First-principles data

formula	method	remark	sheet density [10¹²/cm²]	average potential barrier height [eV]	minimum nitride-plane buckling [angstrom]	2DEG depth [angstrom]	subband splitting ΔE [eV]
TiN on nitride planes Al·Al·Al·Al·Al·Al·Al on GaN at −2.4% strain, In in channel plane 3	LDA	planes in order from the GaN	7.87	2.19	0.59	5.68	1.18
TiC/AlN/GaN stack at +0% strain with a 10-ML-thick barrier and In in monolayer 2 of the channel	LDA	planes in order from the GaN	13.5	2.24	0.55	3.52	0.819
NbN on a seven-monolayer aluminum nitride film on GaN strained by −2.4%, with indium in channel plane 3	DFT (PBEsol)	planes in order from the GaN	18.2	1.79	0.60	5.76	1.18
HfN/AlN/GaN stack at −2% strain with a 10-ML-thick barrier and In in monolayer 2 of the channel	PBE	planes in order from the GaN	38.5	1.49	0.60	3.70	1.05
NbC/AlN (12 ML)/GaN at a strain of −2% with In in channel plane 3	LDA	planes in order from the GaN	21.2	2.27	0.58	5.59	1.17
Hf on nitride planes Al·Ga·Al·Al·Ga·Al·Al·Ga·Al·Al on GaN at −1% strain	DFT (PBEsol)	planes in order from the GaN	10.6	1.01	0.58	12.8	0.305